NH2/NH-terminated β-Si3N4(0001) (6.0 NH2 nm⁻², 6.0 NH nm⁻²), band of the symmetric N-C stretch of CH3 bonded to N (mixed with the rock of CH3 bonded to N; 2 modes per cell) at the reacting site after the step N-H* + HfCp(NMe2)3 → N-Hf(C5H5)(NMe2)2* + HNMe2, 1.5 nm² cell by rev-vdW-DF2 (remark: such values missed their lab check in r2SCAN+rVV10; the product may have lower forms) -> intensity-weighted average harmonic wavenumber 944 cm-1
otherwise H-covered Si(001)-2×1, band of the bend of GeH bonded to Ge and two Si (2 modes per cell) at the reacting site after the step SiH4(g) → SiH3* + H* (at the two atoms of one dimer (bare Ge and bare Ge)), 2.4 nm² cell by GGA-PBEsol (remark: the product may have lower forms) -> intensity-weighted average harmonic wavenumber 541 cm-1
hydroxylated α-cristobalite SiO2(101) (single silanols, 4.9 OH/nm²), loss peak (mostly the Si-H stretch of SiH3 bonded to O) in the infrared difference spectrum (after less before, reacting groups only, field normal to the surface, 20 cm-1 line width) of the step O-SiH3* + H2O → O-SiH2(OH)* + H2 (earlier: SiH3(NiPr2) binds at O-H and loses NiPr2 as HNiPr2), 1.6 nm² cell by r2SCAN+rVV10 (remark: such values missed their lab check in r2SCAN+rVV10; the product may have lower forms) -> ν̃_harm 2231 cm-1
HfZrO4 (Pc), interstitial H next to interstitial H, polar orthorhombic phase, Hf and Zr in alternate (001) planes, charge 0, C1 symmetry, local vibrational mode: the 3rd highest of 4, mainly a rattling of the whole H2 molecule by r2SCAN meta-GGA -> ν_harm 964 cm-1
4H-SiC, P(C)-C(i), 4H polytype, charge +1, C1 symmetry, local vibrational mode: the 2nd highest of 2 by RPBE at r2SCAN's lattice (remark: may lie within the host's longitudinal optical band) -> ν_harm 948 cm-1
AlN(10-10), with one NH2 on each top Al and one H on each top N, band of the scissor of NH2 bonded to Al and Hf (mixed with the scissor of NH2 bonded to Al; one mode per cell) at the reacting site after the step N-H* + HfCl4 → N-HfCl3* + HCl, 0.9 nm² cell by rev-vdW-DF2 (remark: the product may have lower forms) -> ν̃_harm 1504 cm-1
hydroxylated α-Al2O3(0001) with a bridging OH density of 15.3 nm⁻², band of the O-H stretch of hydrogen-bonded OH bonded to two Al (2 modes per cell) at the reacting site before the step O-H* + Hf(MeCp)2Me(OMe) → O-Hf(MeCp)2(OMe)* + CH4, 1.4 nm² cell by GGA-PBEsol (remark: such values missed their lab check in r2SCAN+rVV10) -> intensity-weighted average harmonic wavenumber 3402 cm-1
HfO2(-111) (monoclinic, hydroxylated, terminal OH 2.3/nm², bridging OH 2.3/nm²), band of the umbrella of CH3 bonded to C (one mode per cell) at the reacting site after the step OH* + EtSH → SEt* + H2O, 1.3 nm² cell by r2SCAN+rVV10 (remark: such values missed their lab check in r2SCAN+rVV10; the product may have lower forms) -> ν̃_harm 1371 cm-1